First-principles data

We ran LDA on MoCr7 [I4/mmm] (at 6 GPa) and found that its density of states within about 0.2 eV of the Fermi level is 0.727 states/eV per atom.